Computed values

## monoclinic Ca₂Co₄Ga₅Ge in Cm, #8, close pair
LDA results
remark: doubtful: it includes the strain energy of another functional's geometry
pairwise interaction energy ΔE_int (positive = repulsive): -0.081 eV

## rhombohedral WAu₉Sn₂ in R3, #146, far pair
HSE06 results
remark: doubtful: it includes the strain energy of another functional's geometry
pairwise interaction energy ΔE_int (positive = repulsive): -0.567 eV

## monoclinic ErV₈B₆ in Pm, #6, far pair
PBEsol results
remark: doubtful
pairwise interaction energy ΔE_int (positive = repulsive): -0.835 eV

## monoclinic K₈BC₇ in P2, #3, far pair
r2SCAN+rVV10 results
remark: doubtful: it includes the strain energy of another functional's geometry
pairwise interaction energy ΔE_int (positive = repulsive): 0.010 eV